Task: estimate the r²SCAN result for AgTlSe (space group Pnma) (-1.6% (010) biaxial strain).
Answer: E_strain 1.815 meV per atom and avg. in-plane stress (+ = tension) -0.745 GPa

Q: What does MACE-MPA-0 (machine-learned potential) give for Ba2IrZnO6 (space group Fm-3m) (at p = 3 GPa) (remark: not the ground state)?
A: The cell volume per atom is 14 Å3/atom.

Q: What does SevenNet-l3i5 (machine-learned potential) give for AlGa2NAs2 (space group Imm2) (+2.25% [100] uniaxial strain)?
A: The lowest optical phonon frequency at Γ (imaginary shown as negative) is 69.77 cm⁻¹.

Q: What does vdW-DF3-opt2 give for BiTeBr (space group P21/m)?
A: The cell volume per atom is 36 Å3/atom.

Q: What does r2SCAN+D4 give for pyrite-type ZnO2 (-0.5% (110) biaxial strain) (remark: without LO-TO splitting)?
A: The highest optical phonon frequency at Γ is 889 cm⁻¹.

Q: What does GGA-PBEsol give for Cu2NiSnS4 (space group I-4)?
A: The net spin moment is 0.1 Bohr magnetons per atom.

Task: estimate the HSE result for Sr2AuCuAs2 (space group P-6m2).
Answer: G_VRH 38.54 GPa, polycrystalline Young's modulus (Hill) 95.15 GPa, C11 141.3 GPa, C12 50.78 GPa, C13 24.94 GPa and C33 82.03 GPa

Q: What does HSE give for Ag3TaS3Se (space group R3m)?
A: The calculated direct gap E_g,dir is 3.288 eV and the harmonic average of the effective mass of holes over crystal directions is 0.751 m0.

Task: estimate the vdW-DF2 result for BaSiF6 (space group R-3m).
Answer: formation energy -3.7 eV/atom
In the lab, it shows a formation enthalpy of -2894 kJ/mol (298 K).

Task: estimate the GGA-PBEsol result for BaMnSO (space group P21/m) (+1% (010) biaxial strain) (remark: doubtful: it relaxed to a cell whose proportions differ from the given one's by over 8%).
Answer: cell volume per atom 19 Å3/atom

Task: estimate the GGA-PBEsol result for Ba2CaLaSb2 (space group P-4m2).
Answer: formation energy -0.8 eV/atom

Task: estimate the GGA-PBEsol result for AcAgOSe (space group P4/nmm).
Answer: cell volume per atom 20 Å3/atom

Q: What does r2SCAN+D4 give for Li2InAlSeS3 (space group P1)?
A: The average ε_∞ is 4.500 and the directionally averaged long-wavelength refractive index is 2.121.

Task: estimate the GFN1-xTB (tight binding) result for Pb3SnSe3Te (space group R3m).
Answer: G_VRH 48.78 GPa, polycrystalline Young's modulus (Hill) 125.5 GPa, C11 166.0 GPa, C12 43.41 GPa, C13 86.52 GPa and C33 119.1 GPa

Q: What does PET-OMat-S (machine-learned potential) give for Cd5MgSe4Te2 (space group P3m1)?
A: The formation energy is -0.7 eV/atom.

Q: What does r2SCAN+D3(BJ)+SOC give for Ti3Sn (space group Pmmn)?
A: The N(E) within ~0.2 eV of E_F is 1.006 states/eV per atom.